Calculated properties

| Compound | Space group | Method | Share of S p in the states at the Fermi level [%] |
|---|---|---|---|
| orthorhombic K4Cu4S5 | No. 65 | r²SCAN | 62 |
| Pb3NbS6 | P-31c | r²SCAN | 73 |
| Cs4Cu4S5 | Cmmm | r²SCAN | 56 |